Fe2NiPt [P4/mmm] by r2SCAN → self-consistent anisotropy field in r2SCAN 4.1 T, self-consistent magnetic hardness κ in r2SCAN 1.12, self-consistent bound on the energy product in r2SCAN 540 kJ/m³, magnetisation μ0M in r2SCAN 1.65 T